Computed values

## Ca2Ta2O6F (Fd-3m), (110) surface, ending in half a plane of O over half a plane of CaTa, half a plane of O and CaTaO2F
r2SCAN results
tensile surface stress averaged over directions: 2.0 N/m

## SrFe2P2 (I4/mmm), (103) surface, ending in Fe over P
r2SCAN results
tensile surface stress averaged over directions: 0.5 N/m

## SrAu2 (001) surface (#74), top layer 2 Au, then Sr
r2SCAN results
tensile surface stress averaged over directions: 0.9 N/m

## Zr2TiTe6 (10-1) surface (#12), top layer Te, then Zr
r²SCAN+rVV10 results
tensile surface stress averaged over directions: 0.2 N/m

## TbSb (111) surface (#225), top layer half a plane of Tb, then Sb
r²SCAN+rVV10 results
tensile surface stress averaged over directions: -0.5 N/m

## SrCuF6 (11-20) surface (#166), top layer 2 F, then SrCuF2
r2SCAN results
remark: The work function lies outside the usual range, so it may be wrong
tensile surface stress averaged over directions: 0.6 N/m

## antiperovskite Ni3CdN (111) surface, top layer half a plane of N, then Ni3Cd
r2SCAN results
tensile surface stress averaged over directions: 2.0 N/m

## Ca3Bi2O7 (Cmc21), (010) surface, ending in 4 O over O
r2SCAN results
tensile surface stress averaged over directions: 1.8 N/m

## CaPdIn (101) surface (#62), top layer CaPd, then Ca
r2SCAN results
tensile surface stress averaged over directions: 1.0 N/m

## NiTi2S4 (20-1) surface (#12), top layer S, then Ti
r2SCAN results
tensile surface stress averaged over directions: 0.9 N/m

## YAgBi2 (P4/nmm), (100) surface, ending in YAgBi2 over YAgBi2
r²SCAN+rVV10 results
tensile surface stress averaged over directions: 1.0 N/m

## NbIrGe (001) surface (#62), top layer Nb, then Ge
r2SCAN results
tensile surface stress averaged over directions: 4.7 N/m

## W3Al8 (31-2) surface (#12), top layer W3Al8, then W3Al8
r2SCAN results
tensile surface stress averaged over directions: 3.8 N/m

## Ca5Zn3 (001) surface (#140), top layer half a plane of Zn, then 2 Ca
r2SCAN results
tensile surface stress averaged over directions: -0.6 N/m

## GdNiAl2 (100) surface (#63), top layer GdNiAl2, then GdNiAl2
r2SCAN results
tensile surface stress averaged over directions: 1.8 N/m

## Ru2TiGe (100) surface (#225), top layer half a plane of Ru, then TiGe
r2SCAN results
tensile surface stress averaged over directions: 2.9 N/m

## Sc2CrF8 (010) surface (#12), top layer 2 F, then Sc2CrF4
r²SCAN+U results
tensile surface stress averaged over directions: 1.3 N/m

## Mo9Se11 (Cmcm), (110) surface, ending in Se (out of MoSe3) over Se, 2 Mo, MoSe2 (out of MoSe3) and Mo
r2SCAN results
tensile surface stress averaged over directions: 0.0 N/m

## CaMg4Si3 (102) surface (#123), top layer Mg, then Si
r2SCAN results
tensile surface stress averaged over directions: 1.2 N/m

## galena (PbS) (Fm-3m), (111) surface, ending in half a plane of Pb over S
r²SCAN+rVV10 results
tensile surface stress averaged over directions: 0.2 N/m

## K2CdCr2O8·2H2O (P-1), (001) surface, ending in H over 2 O
r2SCAN results
tensile surface stress averaged over directions: 0.3 N/m

## NiAs-type RhBi (0001) surface (#194), top layer half a plane of Rh, then Bi
r2SCAN results
tensile surface stress averaged over directions: 2.0 N/m

## AgCr5S8 (001) surface (#11), top layer Ag, then 2 S
r2SCAN results
tensile surface stress averaged over directions: -0.1 N/m

## YNi4In (F-43m), (100) surface, ending in half a plane of Y over 2 Ni
r2SCAN results
tensile surface stress averaged over directions: 2.4 N/m

## Y2Ni2Sn (011) surface (#71), top layer half a plane of Sn, then YNi
r2SCAN results
tensile surface stress averaged over directions: 1.5 N/m

## Y5S7 (010) surface (#12), top layer Y5S7, then Y5S7
r2SCAN results
tensile surface stress averaged over directions: 0.7 N/m

## Sr4ZnIn3 (100) surface (#123), top layer half a plane of Sr, then ZnIn3
r2SCAN results
tensile surface stress averaged over directions: 0.4 N/m

## ZnNi2O3(O2) (#12), (20-1)-oriented surface, top layer O, then Ni
r2SCAN results
tensile surface stress averaged over directions: 0.8 N/m

## Zr6NiAs2 (10-10) surface (#189), top layer Zr, then As
r2SCAN results
tensile surface stress averaged over directions: -0.1 N/m

## SrCoZn2Ga (100) surface (#123), top layer half a plane of SrZn, then CoZnGa
r2SCAN results
tensile surface stress averaged over directions: 0.8 N/m

## Ag6SiO4(SO4) (I41/amd), (112) surface, ending in Ag over AgO
r2SCAN results
tensile surface stress averaged over directions: -0.6 N/m

## Sr5Al9 (01-12) surface (#166), top layer Sr, then Al and Sr
r2SCAN results
tensile surface stress averaged over directions: 1.2 N/m